r2SCAN predicts that NaZr2NbN4 in Cmmm has a formation energy of -1.5 eV per atom.
HSE06 gives PbS (lead monosulfide) in P6₃/mmc a formation energy of -0.5 eV per atom. When PbS (cubic, Fm-3m) is measured, the formation enthalpy is -98.3 kJ/mol (298 K).
r²SCAN+rVV10 gives the cesium mercury titanium fluoride Cs₂HgTiF₆ in Fm3̄m a formation energy of -3.1 eV per atom.
r²SCAN+D4 gives AgIF₄ in I4/mcm a formation energy of -1.4 eV per atom.
r²SCAN+rVV10 gives Cs₂CuPSe₄ in C2 a formation energy of -0.8 eV per atom.
r2SCAN gives CaMg2Ga2N4 in Cm a formation energy of -0.8 eV per atom.
r2SCAN predicts that the cerium platinum nitride CePtN in Cmcm has a formation energy of -1.1 eV per atom.
r2SCAN gives TlAsS3 in P21/c a formation energy of -0.2 eV per atom.
r2SCAN gives the protactinium iridium beryllium silicide PaIr₂BeSi in I4mm a formation energy of -0.9 eV per atom.
r²SCAN+rVV10 predicts that Sr4Sb2O in I4mm has a formation energy of -1.8 eV per atom.
r²SCAN+rVV10 predicts that LiCaBS₃ in P6̄2c has a formation energy of -1.3 eV per atom.
r²SCAN+rVV10 predicts that Li2AuBi in F-43m has a formation energy of -0.4 eV per atom.
r2SCAN predicts that PdBe₂ intermetallic in I4/mmm has a formation energy of -0.4 eV per atom.
PBEsol predicts that ScP₂O₆F in I4̄2d has a formation energy of -2.8 eV per atom.
r2SCAN gives TaH₂ (tantalum dihydride) in P6₃mc a formation energy of -0.1 eV per atom.
r2SCAN predicts that cubic strontium titanium trioxide has a formation energy of -3.5 eV per atom. Experiment gives it a formation enthalpy of -1672.4 kJ/mol (298 K).